A Ta atom (bonded to 2 O at 2.01 to 2.02 Å and 4 N at 2.11 to 2.38 Å; bonded to the added O; in the electrode's outer plane) at interstitial O (1.9 Å into the amorphous HfO2 from the electrode's outer plane) in a stack of TaN(001)/amorphous HfO₂/TaN(001) with an excess of 4.8 O atoms nm⁻² was studied in PBEsol ΔSCF on r2SCAN geometries (remark: atoms' shifts narrowly missed their lab check; one small model of the interface; the stack has a lower, rebuilt form; includes a wider rearrangement of the stack), where its core-level Ta 4f binding-energy shift (relative to the same atom without the defect) equals -0.11 eV, its initial-state part of the Ta 4f shift (relative to the same atom without the defect) equals -0.12 eV and its final-state (screening) part of the Ta 4f shift (relative to the same atom without the defect) equals 0.01 eV. Ta on Hf's site next to Y on Hf's site in monoclinic HfO2 (P21/c) (charge 0, atom: Ta with 7 O at 1.91 to 2.21 Å, part of the defect) was studied in HSE06 ΔSCF on r2SCAN geometries (remark: such values missed their lab check, which had only other elements; the frozen core may make Ta's shifts 10 to 20% too large), where its core-level Ta 4f binding-energy shift (relative to Ta on Hf's site at charge +1) equals -0.31 eV. A Ta substitutional on Zr paired with a Sr substitutional on Zr (TaZr–SrZr) in monoclinic ZrO₂ (charge -1, atom: Ta with 7 O at 1.91 to 2.25 Å, part of the defect) was studied in HSE06 ΔSCF on r2SCAN geometries (remark: such values missed their lab check, which had only other elements; the frozen core may make Ta's shifts 10 to 20% too large), where its core-level Ta 4f binding-energy shift (relative to Ta on Zr's site at charge +1) equals -0.56 eV.